Calculated properties

Ge1 Hf1 Li4 O6 (#5) by r2SCAN meta-GGA -> effective mass of electrons along the crystallographic b axis 0.54 m_0, effective mass of electrons normal to the (100) plane 0.56 m_0, c-axis electron effective mass 1.6 m_0
K3TaPo3Se (R3m) by r²SCAN+rVV10 -> m$_e$* in the ab plane 0.89 m_0, c-axis electron effective mass 2.3 m_0